First-principles data

We ran DD-r2SCAN on As(Se) in sphalerite ZnSe (net spin 0 μB at charge +1 and 1 μB at charge 0) (remark: one vibration describes it poorly; such values missed their lab check) and found that its ħω_eff, charge state q = +1, along the +1/0 configuration coordinate is 18 meV, its electron–phonon coupling strength (Huang–Rhys factor) in charge state 0, from the geometry of charge state +1 is 130 and its ħω_eff, charge state q = 0, along the +1/0 configuration coordinate is 18 meV.